Simulation summary

[r2SCAN on HSE06 geometries] alpha-aluminum oxide (R-3c), substitutional Ir impurity at the Al site, spin-3/2 center with charge +3 and roughly C3 symmetry: total aluminum spin population = 0.04 electrons, total iridium spin population = 1.44 electrons, total oxygen spin population = 1.52 electrons
[RPBE on r2SCAN geometries] TiSi (Pnma), Mo on Ti's site, rich limits set by the pure elements or spontaneous vacancies, ignoring other compounds (remark: not checked against measurements): Mo impurity formation energy in the Ti-rich limit, referenced to bulk Mo = 0.99 eV, Mo impurity formation energy in the Si-rich limit, referenced to bulk Mo = -0.49 eV
[HSE06 on r2SCAN geometries] GaAs (gallium(III) arsenide) (F-43m), Mg_Ga at the Ga core of the Frank partial bounding an intrinsic stacking fault, Burgers vector b = 1/3⟨111⟩, dislocation line ∥ ⟨110⟩, stacking fault plane (111), most stable core found, defect spacing along the line 16.0 Å (remark: not checked against measurements): thermodynamically stable defect charge state at the core, midgap Fermi level = -1 e, thermodynamically stable defect charge state in bulk, midgap Fermi level = -1 e
[TASK] an In vacancy near the interface of pseudomorphic In0.5Ga0.5As on InP(001), 6.7 Å into the InP from interface 1, at a site bonded to 4 P (remark: one site in one model; one charge is only metastable; the defect moves or rebonds away from this site; not converged with the cell's size; the same calculation in HSE06 missed its lab check): -1/-2 trap level above the In0.5Ga0.5As valence band edge = -0.07 eV